[ωB97M-V//ωB97X-D3(BJ)] ionizing collision of an electron with a free MoClBr4 molecule producing MoClBr3 + Br⁺ + 2e (remark: not checked against measurements): thermochemical threshold at 0 K = 12.68 eV
[B2GP-PLYP-D3(BJ)//ωB97X-D3(BJ)] NH2⁺ + SnCl3 + 2e⁻ fragmentation channel of gas-phase SnCl3(NH2) under electron impact (remark: not checked against measurements): thermochemical threshold at 0 K = 14.06 eV